compound & space group & case & method & remark & result \\
\hline
triclinic SrCa$_{3}$Rh & P$\bar{1}$ & (001) face, t$_{film}$ = 21.1 Å & r²SCAN & - & density of electronic states g(E) within roughly 0.2 eV on either side of the Fermi level 0.641 states/eV per atom \\
ZrVSb & - & (100) thin film, ~8 Å thick, indexed on the ordered crystal's axes & GGA-PBEsol & - & density of electronic states g(E) within roughly 0.2 eV on either side of the Fermi level 0.770 states/eV per atom \\
cubic HfGe & Fm$\bar{3}$m & - & optB88-vdW & - & density of electronic states g(E) within roughly 0.2 eV on either side of the Fermi level 0.220 states/eV per atom; average Fermi velocity 5.375 10⁵ m/s \\
tetragonal FePt$_{2}$ & I4/mmm & (001) face, t$_{film}$ = 5.7 Å & HSE & - & density of electronic states g(E) within roughly 0.2 eV on either side of the Fermi level 0.397 states/eV per atom; spin polarization near E$_{F}$ -27.37 %; largest single-site spin moment (m$_{max}$) 3.587 μ_B \\
Ti3SiC & - & (001) film, about 12 Å thick (on the ordered crystal's own axes), with Nb for the outermost Ti & HSE & - & density of electronic states g(E) within roughly 0.2 eV on either side of the Fermi level 0.420 states/eV per atom \\
tetragonal Rh$_{2}$Pd & I4/mmm & (100) face, t$_{film}$ = 6.7 Å & r2SCAN+SOC & - & density of electronic states g(E) within roughly 0.2 eV on either side of the Fermi level 1.958 states/eV per atom \\
cubic Mn$_{2}$Rh$_{6}$B & Fm$\bar{3}$m & (111) face, t$_{film}$ = 4.5 Å & HSE & - & density of electronic states g(E) within roughly 0.2 eV on either side of the Fermi level 0.476 states/eV per atom; spin polarization near E$_{F}$ -17.70 %; largest single-site spin moment (m$_{max}$) 4.462 μ_B \\
Mg3Ir2RhIn3 & P-62m & (10-10) surface, 6.6 Å film & r²SCAN & - & density of electronic states g(E) within roughly 0.2 eV on either side of the Fermi level 0.391 states/eV per atom \\
hexagonal Mg$_{3}$Y$_{3}$AgZn$_{2}$ & P$\bar{6}$2m & (10$\bar{1}$0) face, t$_{film}$ = 6.5 Å & DFT-LDA & - & density of electronic states g(E) within roughly 0.2 eV on either side of the Fermi level 1.182 states/eV per atom \\
BaRhPt2Ga4 & R-3m & (10-10) surface, 6.1 Å film & HSE & - & density of electronic states g(E) within roughly 0.2 eV on either side of the Fermi level 0.379 states/eV per atom \\
IrNiSi & P4/nmm & (100) surface, 12.2 Å film & GGA-PBEsol & - & density of electronic states g(E) within roughly 0.2 eV on either side of the Fermi level 0.814 states/eV per atom \\
monoclinic Ta$_{4}$WSe$_{10}$ & Cm & two-dimensional (2D) nanosheet, 2 ML & r2SCAN+D3(BJ) & - & density of electronic states g(E) within roughly 0.2 eV on either side of the Fermi level 0.446 states/eV per atom \\
monoclinic Ca$_{2}$RhF$_{8}$ & C2/m & (001) face, t$_{film}$ = 12.7 Å & GGA-PBEsol & - & density of electronic states g(E) within roughly 0.2 eV on either side of the Fermi level 0.567 states/eV per atom; largest single-site spin moment (m$_{max}$) 0.600 μ_B \\
tetragonal NpIr$_{2}$Si$_{2}$ & P4/nmm & (100) face, t$_{film}$ = 4.1 Å & GGA-PBEsol & not the ground state & density of electronic states g(E) within roughly 0.2 eV on either side of the Fermi level 1.517 states/eV per atom; spin polarization near E$_{F}$ 79.27 %; largest single-site spin moment (m$_{max}$) 3.189 μ_B \\
monoclinic NbMo$_{3}$S$_{8}$ & Cm & two-dimensional (2D) nanosheet, 1-layer & r²SCAN & - & density of electronic states g(E) within roughly 0.2 eV on either side of the Fermi level 0.270 states/eV per atom \\
tetragonal TiWN & I4$_{1}$md & (110) face, t$_{film}$ = 6.0 Å & rev-vdW-DF2 & - & density of electronic states g(E) within roughly 0.2 eV on either side of the Fermi level 0.844 states/eV per atom \\
tetragonal Ta$_{5}$Nb$_{4}$Pd & P4/mmm & (101) face, t$_{film}$ = 12.8 Å & r2SCAN+SOC & - & density of electronic states g(E) within roughly 0.2 eV on either side of the Fermi level 0.967 states/eV per atom \\
tetragonal Sr$_{8}$Ag & I4/mmm & (100) face, t$_{film}$ = 13.7 Å & optB88-vdW & - & density of electronic states g(E) within roughly 0.2 eV on either side of the Fermi level 1.245 states/eV per atom \\
orthorhombic Sc$_{2}$SiSe & Cmcm & (001) face, t$_{film}$ = 3.7 Å & HSE & - & density of electronic states g(E) within roughly 0.2 eV on either side of the Fermi level 0.729 states/eV per atom \\
orthorhombic NbReS$_{2}$Te$_{2}$ & Imm2 & (110) face, t$_{film}$ = 15.3 Å & optPBE-vdW & - & density of electronic states g(E) within roughly 0.2 eV on either side of the Fermi level 0.490 states/eV per atom \\
YPt4Ge & Pmma & (001) surface, 13.7 Å film & GGA-PBEsol & - & density of electronic states g(E) within roughly 0.2 eV on either side of the Fermi level 0.403 states/eV per atom \\
InPd$_{4}$Sb$_{3}$ & - & (010) thin film, ~11 Å thick, indexed on the ordered crystal's axes & GGA-PBEsol & doubtful: the cells may differ in a second way, such as a distortion that only some of them made, so their differences needn't come from the stated change & density of electronic states g(E) within roughly 0.2 eV on either side of the Fermi level 0.658 states/eV per atom \\
tetragonal Ti$_{2}$Si & I4/mcm & (100) face, t$_{film}$ = 6.1 Å & r²SCAN & - & density of electronic states g(E) within roughly 0.2 eV on either side of the Fermi level 0.883 states/eV per atom \\
orthorhombic Sc$_{3}$Se & Cmcm & - & DFT-LDA & - & density of electronic states g(E) within roughly 0.2 eV on either side of the Fermi level 1.081 states/eV per atom \\